Q: What does r2SCAN+rVV10 give for La on the Hf sublattice at the 180° domain boundary on (100) in polar orthorhombic HfO₂ (Pca2_1, No. 29) (unflipped tetragonal distortion, zero polar-layer shift across the wall, q = -1, defect at x = 0, y = 0, z = 0 of the nonpolar parent cell, areal density 1/(51 Å²) on the wall)?
A: The smallest La bond length, most stable domain-wall configuration is 2.24 Å, the AIM charge of La (Bader partitioning) at its optimal site at the domain wall is 2.14 e, the minimum La bond length in the lower-energy domain is 2.21 Å and the QB(La), lower-energy domain is 2.14 e.

Task: estimate the r2SCAN+rVV10 result for hexafluoroacetylacetone (enol) adsorbed on bare amorphous InGaZnO4 (adsorbed without dissociation, 0.86/nm²) (remark: not checked against measurements; one small patch, and a learned potential made the glass; at best metastable, as a reacted form is lower in r2SCAN+rVV10; a bond of the surface opens).
Answer: adsorption energy (negative if bound) -2.25 eV

Q: What does DFT-PBEsol give for an ordered alloy with B on 1 of 8 Si sites in Si [Fd3̄m] (charge-neutral Si₇B cell with P4̄3m symmetry, sheared on the (111) plane in the [112̄] direction, remaining stresses relaxed to zero)?
A: The true stress in shear at 1.4% strain is 0.45 GPa, the true stress in shear at 3.5% strain is 1.11 GPa, the true stress in shear at 7% strain is 2.43 GPa, the true stress in shear at 10.5% strain is 3.80 GPa, the true stress in shear at 14% strain is 5.12 GPa and the true stress in shear at 17.5% strain is 6.04 GPa.

Q: What does PBE0-D3(BJ) give for gaseous Zr(NMe2)4?
A: The r(Zr-N) between the central atom and the ligand is 2.047 Å, the IAO charge on the central Zr is 1.39 e and the Bader partial charge on the Zr centre is 2.39 e.

Q: What does PBEsol on rescaled r2SCAN geometries give for a free-standing 1.17 nm thick (11-20) film of TaN [P6̄m2] (8-atomic-layer film with current flowing along [11̄00] at 300 K) (remark: not checked against measurements; functionals differ widely on its moments)?
A: The ballistic conductance per unit width is 4.28 G₀/nm, the ballistic electrical conductance divided by cross-section area is 0.284 ×10¹⁵ S/m², the conductance per unit cross section relative to bulk in the ballistic limit is 6.12, the σ/σ_bulk in the constant relaxation time approximation with τ = τ_bulk is 3.49 and the majority-spin ballistic conductance fraction G_maj/(G_maj + G_min) is 58 %.

Task: estimate the ωB97M-V//ωB97X-D3(BJ) result for the gas-phase dissociation SnHBr⁺ → SnBr + H⁺ (remark: not checked against measurements).
Answer: dissociation energy D_0 7.01 eV

Q: What does r2SCAN+rVV10 give for a free-standing (011) film of 8 cation layers cut from polar orthorhombic (Pca21) HfO2 (polar axis c, with 1 × (O replaced by 2 F) on each face per 37 Å² cell) (remark: not checked against measurements; it may have no barrier to the lower form; only metastable)?
A: The cation layer 7 effective coordination number (layers numbered from the +P face) is 7.1 and the cation layer 8 effective coordination number (layers numbered from the +P face) is 5.8.

Q: What does PBEsol ΔSCF on r2SCAN+rVV10 geometries give for an N atom (in C16H41N4Nb; bonded to 2 C and Nb) of reacted Nb(NtBu)(NEt2)3 (turned into C16H41N4Nb (with H2 from the slab, on O)) on α-cristobalite SiO₂(101) with 4.9 Q³ silanols/nm² (surface coverage 0.61 nm⁻²) (remark: its lab check passed, but had no case like this; other products may be lower)?
A: The N 1s BE (vs. E_vac of the adsorbate-free surface, one-point calibration to experiment) is 403.97 eV.

Q: What does r2SCAN + T-matrix and Boltzmann transport give for a substitutional zinc impurity at the aluminum site (Zn_Al) in cubic AlAs (defects of charge -1 at 1×10²⁰ cm⁻³, 300 K, single-mode relaxation time approximation, no scattering by free electrons or holes) (remark: this method missed its lab check on dopants that give free carriers; the defect's scattering is probably a little low)?
A: The vibrational frequency below which modes carry 50% of the phonon heat flux is 1.8 THz and the phonon MFP Λ at κ_cum/κL = 50% is 290 nm.

Q: What does DFT-PBEsol give for S substituting for Al at the Σ5 (310)[001] symmetric tilt grain boundary in IrAl with the CsCl structure (1 solute atom per 0.85 nm²) (remark: not checked against measurements; the solute relaxes over 1 Å off that site)?
A: The energy of the solute at its most stable segregation site minus that on a substitutional site in bulk IrAl is -2.22 eV.

Task: estimate the DFT (r2SCAN) result for Re at the Σ7 (21-30)[0001] symmetric tilt grain boundary in hcp Ru (most stable site, one solute atom per 0.61 nm²).
Answer: smallest Re-Ru spacing around the Re solute 2.59 Å, q_Bader of the Re solute 0.31 e and Voronoi volume VV of solute Re 14.3 Å³

Q: What does RPBE give for Rh_4 cluster on the clean TiN(100) surface (adsorption only, no surface reaction) (remark: the same calculation in r2SCAN+rVV10 missed its lab check)?
A: The energy of the heaped or upright form less the flat-lying form is -0.33 eV.

Q: What does r2SCAN-D4//ωB97X-D3(BJ) give for the gas-phase dissociative ionization e⁻ + SiH2(NHtBu)2 → SiH(NHtBu)2⁺ + H + 2 e⁻ (remark: not checked against measurements)?
A: The 0 K thermochemical limit for the reaction is 9.04 eV.

Q: What does PBEsol + SOC + Landauer transport give for the Σ5 (210)[001] symmetric tilt grain boundary in bcc W (remark: the same calculation in r2SCAN missed its lab check)?
A: The resistance-area product is 1.59 fΩ m², the R̄ is 55.8 % and the areal Landauer conductance is 0.3503 ×10¹⁵ S/m².

Task: estimate the transition-state theory on optB88-vdW//r2SCAN+rVV10 result for the reaction GaCl3 → GaCl2* + Cl* at a full inhibitor layer of butanethiol (bound by BuSH → C4H9S* + ½ H2; 5.9 per nm²), less one molecule per cell, on Mo (110), bare (A = 1.54 nm², P = 10 Pa) (remark: not checked against measurements; from a constrained structure, not a true saddle; other bonds change too; the inhibitors move aside, over an unknown barrier; the top may be a constrained point on the way into the layer; with estimated vibrations).
Answer: log10 of the site-normalized net reaction rate in s⁻¹ at 150 °C, with competing channels neglected 4.3, log10 of the site-normalized net reaction rate in s⁻¹ at 250 °C, with competing channels neglected 4.2 and log10 of the site-normalized net reaction rate in s⁻¹ at 350 °C, with competing channels neglected 4.2

Task: estimate the hybrid DFT (HSE06) result for C on O's site in free-standing monolayer BiOCl (remark: such sites, shapes and spins missed their lab check).
Answer: total magnetic moment (spin only) in charge state 0 0.0 Bohr magnetons, separation between the C atom and its closest neighbour, O, for q = 0 1.41 Å, Bader charge on C (q = 0) -0.45 e, total magnetic moment (spin only) in charge state -1 1 Bohr magnetons, separation between the C atom and its closest neighbour, Bi, for q = -1 2.24 Å and Bader charge on C (q = -1) -1.20 e

Q: What does r2SCAN+rVV10//rev-vdW-DF2 give for PF₃ on RuAl(110) with mixed Al/Ru termination (simulation cell of 1.01 nm² in the surface plane) (remark: not checked against measurements; the slab's lower magnetic state isn't used)?
A: The E_ads per adsorbate at 1.0 nm⁻² (average, negative = bound) is -2.42 eV, the E_ads per adsorbate at 2.0 nm⁻² (average, negative = bound) is -2.48 eV, the E_ads per adsorbate at 3.0 nm⁻² (average, negative = bound) is -2.50 eV, the E_ads per adsorbate at 3.9 nm⁻² (average, negative = bound) is -2.51 eV, the E_ads per adsorbate at 4.9 nm⁻² (average, negative = bound) is -2.40 eV and the E_ads per adsorbate at 5.9 nm⁻² (average, negative = bound) is -2.19 eV.

Task: estimate the a collision-limit estimate on CCSD(T)//PBE0-D3(BJ) result for the gas-phase reaction Ru(EtCp)(dmpd) → Ru(dmpd) + EtCp (dmpd: 2,4-dimethylpentadienyl) (remark: not checked against measurements).
Answer: log10(k∞,max/s⁻¹) at 200 °C -39.3, log10(k∞,max/s⁻¹) at 300 °C -28.6 and log10(k∞,max/s⁻¹) at 400 °C -21.1

Q: What does harmonic transition-state theory on rev-vdW-DF2 give for Al(CH₃)I₂* dissociation into AlI₂* and CH₃* on the Al-terminated θ-CuAl₂(001) surface (remark: this method missed its lab check on barriers)?
A: The log10 of the forward rate coefficient in s⁻¹ at 200 °C is 4.9, the log10 of the forward rate coefficient in s⁻¹ at 300 °C is 6.2, the log10 of the forward rate coefficient in s⁻¹ at 400 °C is 7.1, the log10 of the reverse reaction rate per site in s⁻¹ at unit coverages and 300 °C is 6.9 and the reactive sticking coefficient at 300 °C (log10) is 0.0.

Task: estimate the hybrid DFT (HSE06) result for a substitutional aluminum impurity at the silicon site (Al_Si) in sinoite (Si₂N₂O) (ground-state configuration in each charge state) (remark: not checked against measurements).
Answer: defect relaxation volume in charge state -1 at EF = E_VBM 8.4 Å³, relaxation volume in charge state -1 with the Fermi level at the conduction band minimum -0.9 Å³, formation energy shift per percent of tensile biaxial (001) strain, q = -1, at EF = EV -133 meV/% and strain coefficient of the formation energy for uniaxial stress along [100], tension positive, charge state q = -1, EF = VBM -68 meV/%

Q: What does LAK on r2SCAN geometries give for an O atom (bonded to 3 In; to 3 In and 1 Zn without the defect; 2.60 Å from the defect) at an O vacancy (charge +2; the missing O was bonded to 4 In; nearest metals In at 2.1 Å, In at 2.3 Å, In at 2.6 Å, In at 2.7 Å and Zn at 3.0 Å) in amorphous In-Zn-O with In:Zn = 1:1 (remark: such values missed their lab check; a learned potential made the glass; includes a lasting rearrangement of the glass)?
A: The oxygen-17 quadrupolar coupling C_Q is 2.95 MHz.

Task: estimate the rev-vdW-DF2 result for hafnium replacing one host atom in the outermost plane of the iridium (111) surface (remark: this method missed its lab check on pure metals).
Answer: substitutional energy of Hf at the Ir site (μ_Hf and μ_Ir from the pure solids) -2.84 eV and energy of the impurity at this site relative to the same kind of site 4.4 Å deep (negative means more stable here) -0.37 eV

Q: What does TASK give for an O vacancy near the interface of monoclinic HfO2(001) on amorphous SiO2 (3.4 Å into the monoclinic HfO2 from interface 1, at a site bonded to 3 Hf) (remark: one site in one model; a nearby site is lower; a lower state of another sort isn't counted; the same calculation in HSE06 missed its lab check)?
A: The effective electron correlation energy, U_eff, of the defect in charge state 0 is 1.69 eV.

Task: estimate the RPBE//r2SCAN+rVV10 result for the reaction Mo(NMe2)4 → C8H23MoN4* + H* (by C-H scission; Mo(NMe2)4 = tetrakis(dimethylamido)molybdenum) on Cu (111), bare (lateral cell area: 0.88 nm²) (remark: r2SCAN+rVV10 missed its lab check on barriers; crowded by its periodic images).
Answer: reaction barrier from the adsorbed state 0.56 eV and apparent activation energy relative to the separated reactants 2.45 eV